Computed values

We ran r2SCAN on the point defect Mg_Pd (next to 5 Pd and 5 Ti) in Pd5Ti3 (space group P4/mmm, no. 123) (substituted fraction x = 1/20) and found that its density of electronic states g(E) within roughly 0.4 eV on either side of the Fermi level is 0.698 states/eV per atom.
When the (100) AlGa2LaPt surface (space group Imm2, no. 44) (d_slab = 17.0 Å) is calculated with PBEsol, the work function φ is 4.09 eV.
When CoSn4 (space group Ccce, no. 68) is calculated with r2SCAN, the V/N is 22.6 Å³ per atom.
When a neutral vanadium antisite on the niobium site (site 1 of 2) in Nb2S8VW (space group Pmm2, no. 25) (periodic cell with 24 atoms) is calculated with LDA, the density of electronic states g(E) within roughly 0.4 eV on either side of the Fermi level is 0.641 states/eV per atom, the total magnetization of the cell is 0.032 Bohr magnetons and the maximum spin magnetic moment on a single atom is 0.022 Bohr magnetons.
We ran r2SCAN on CsMg4PAs2 (space group P4/mmm) and found that its lattice parameter a is 4.433 angstrom and its c-axis length is 10.73 angstrom.
When the point defect V_N[0] (next to 4 Hf and 2 Ti) in ordered Hf0.25Zr0.25Ti0.5N (space group P4/mmm, no. 123) (periodic cell with 32 atoms) is calculated with PBEsol, the density of electronic states g(E) within roughly 0.4 eV on either side of the Fermi level is 0.427 states/eV per atom.
We ran r2SCAN on In substituting for Sr in SrZrO3 (space group Pnma) (1 in 8) and found that its lattice parameter a is 5.837 angstrom, its length of lattice vector b is 8.216 angstrom, its c-axis length is 5.789 angstrom, its avg. dopant–NN distance (8 neighbors) is 2.748 angstrom and its relative change in mean atomic volume is -0.040 %.
We ran PBEsol on a thin film exposing the (100) face of Co3Pd2Pt (approximately 11 Å thick, indexed in the unit cell of the ordered structure) and found that its magnetic moment per atom is 1.10 μ_B/atom.
When the point defect V_Pt[0] (site 2 of 4) in In2Pt9W (space group P4/mmm, no. 123) (periodic cell with 24 atoms) is calculated with LDA, the density of electronic states g(E) within roughly 0.4 eV on either side of the Fermi level is 0.529 states/eV per atom.
When the point defect Ni_Zn[0] (next to 10 Zn) in NiYZn11 (space group P-1, no. 2) (periodic cell with 26 atoms) is calculated with optB88-vdW, the density of electronic states g(E) within roughly 0.4 eV on either side of the Fermi level is 0.414 states/eV per atom.
We ran LDA on the (110) IrMnTiZn surface (space group F-43m, no. 216) (d_slab = 6.3 Å) (remark: doubtful) and found that its density of electronic states g(E) within roughly 0.2 eV on either side of the Fermi level is 0.917 states/eV per atom, its spin polarization ratio near the Fermi energy is -28.72 % and its maximum spin magnetic moment on a single atom is 3.386 Bohr magnetons.
When the (110) HfIr2Sc surface (space group P4/mmm, no. 123) (d_slab = 8.8 Å) is calculated with HISS (remark: doubtful: it includes the strain energy of another functional's geometry), the specific surface energy is 2.27 J/m^2.
We ran rev-vdW-DF2 on In2Rh2Sn (space group P4/mbm, no. 127) and found that its density of electronic states g(E) within roughly 0.2 eV on either side of the Fermi level is 0.466 states/eV per atom.
We ran HSE06 on the point defect C_i[0] in CoMo5Ta6 (space group Immm, no. 71) (supercell size: 24 atoms, reference: pure elements) (remark: doubtful: it includes the strain energy of another functional's geometry) and found that its formation energy is -0.12 eV.
When the point defect V_Sb[0] in Ag3SbSe3 (space group R-3, no. 148) (periodic cell with 28 atoms) is calculated with HSE06, the calculated largest gap near EF is 0.835 eV and the calculated gap between the highest occupied and lowest unoccupied levels is 0.000 eV.
We ran PET-OMat-S (machine-learned potential) on the (001) surface of lacunar spinel V4GeSe8 (space group F-43m) (10.0 Å film) and found that its specific surface energy is 0.19 J/m^2.
We ran HSE06 on Ru substituting for Ir in IrO2 (space group P42/mnm) (1 in 8) and found that its substitution energy is -0.77 eV.
When ordered Ba0.5Sr0.5TiO3 (space group Imm2, no. 44) is calculated with PBEsol, the mixing enthalpy with respect to Amm2 BaTiO3 and Amm2 SrTiO3 is 6.406 meV atom⁻¹.
When the (101) Cu4RhZn5 surface (space group P4/mmm, no. 123) (d_slab = 5.8 Å) is calculated with HSEsol, the work function φ is 4.24 eV.
We ran r²SCAN+rVV10 on the point defect V_Y[0] (next to 5 Ga and 3 Zn) in Ga2Y3Zn (space group P-3m1, no. 164) (periodic cell with 36 atoms) and found that its density of electronic states g(E) within roughly 0.4 eV on either side of the Fermi level is 0.569 states/eV per atom.
We ran MS-B86bl on the point defect Au_Ag in AgF6Rh (space group R-3, no. 148) (substituted fraction x = 1/4) (remark: doubtful: the run may have ended in a false, metastable or unconverged electronic or spin state) and found that its density of electronic states g(E) within roughly 0.4 eV on either side of the Fermi level is 0.643 states/eV per atom, its spin polarization ratio near the Fermi energy is -21.23 %, its total magnetization of the cell is 3.314 Bohr magnetons and its maximum spin magnetic moment on a single atom is 0.586 Bohr magnetons.
When the point defect Li_i[0] in Br5Cs2IZr (space group I4mm, no. 107) (periodic cell with 36 atoms) is calculated with PBEsol, the total magnetization of the cell is 1 Bohr magnetons and the maximum spin magnetic moment on a single atom is 0.199 Bohr magnetons.
We ran HISS on MgPb6S7 (space group P-1) and found that its calculated largest gap near EF is 1.417 eV and its calculated gap between the highest occupied and lowest unoccupied levels is 1.417 eV.
When the (11-20) surface of NbIrCo (space group P63/mmc) (8.4 Å film) is calculated with PBEsol, the specific surface energy is 2.64 J/m^2.
When the (10-10) Ni3Sr2 surface (space group P-3m1, no. 164) (d_slab = 7.0 Å) is calculated with HSE03 (remark: doubtful: it includes the strain energy of another functional's geometry), the specific surface energy is 0.72 J/m^2.
When Mg4La2PdPt (space group Amm2) is calculated with r2SCAN, the polycrystalline transverse sound velocity is 2.154 km s⁻¹ and the Debye temperature from elastic constants is 249.7 K.
When In2O6SiZn (space group R-3, no. 148) is calculated with r2SCAN, the lattice parameter a is 5.271 angstrom and the c-axis length is 12.97 angstrom.
We ran r2SCAN on the (110) Pd3RuSc4 surface (space group P4/mmm, no. 123) (d_slab = 4.5 Å) and found that its work function φ is 3.61 eV.
When PbSnMgSe3 (space group C2) is calculated with PBEsol (remark: doubtful: the gap is so narrow that the bands may be inverted), the effective mass of electrons is 0.18 m0.
When the (311) CaTl3 surface (space group Pm-3m, no. 221) (d_slab = 8.6 Å) is calculated with PBEsol (remark: doubtful: the cells may differ in a second way, such as a distortion that only some of them made, so their differences needn't come from the stated change), the specific surface energy is 0.57 J/m^2.
We ran rVV10 on the point defect V_Nb[0] (site 1 of 2) in Nb2S8SnZr (space group P3m1, no. 156) (supercell size: 48 atoms, reference: pure elements) and found that its formation energy is 3.94 eV.
We ran HSE06 on ZnSn2Bi (space group R3m) and found that its calculated band gap is 0.00 eV.